First-principles data

| formula | space group | case | method | electronic density of states near the Fermi level (within about 0.4 eV) [states/eV per atom] |
|---|---|---|---|---|
| intermetallic Ag3Al | C2/c | Au_Ag center (next to 8 Ag and 4 Al), 1 of 24 replaced | r²SCAN+SOC | 0.271 |